HSE06 predicts that Au7Cu2 (space group P-31m, No. 162) has a theoretical band-gap energy of 0.00 eV. r²SCAN predicts that La2Pd4Al3Si (space group P-4m2, No. 115) (under biaxial strain of +2.4% in the (100) plane, other dimensions fixed) (remark: doubtful) has a density of states N(E) averaged over approximately EF ± 0.2 eV of 0.583 states/eV per atom.